Calculated properties

Compound & Space group & Case & Method & Density of states within about 0.4 eV of the Fermi level [states/eV per atom] \\
\hline
La2PtAl3 & R-3m & - & r2SCAN meta-GGA & 0.535 \\
Zn4AgBa2Ge3 & No. 115 & V_Ag^0, 40 atoms/cell & HISS & 0.214 \\